{"compound": "MgOs2O6", "space_group": "Pbcn", "method": "HSE06 hybrid DFT", "calculated VBM–CBM gap [eV]": 1.79}
{"compound": "K2ReCl2F4", "space_group": "R-3", "method": "r2SCAN meta-GGA", "calculated VBM–CBM gap [eV]": 1.21}
{"compound": "NdTiTe3", "space_group": "C2/m", "method": "HSE06+D3", "remark": "4f levels left out", "calculated VBM–CBM gap [eV]": 0.00}
{"compound": "SiB2O5", "space_group": "P2_1", "method": "HSE06 hybrid DFT", "calculated VBM–CBM gap [eV]": 8.05}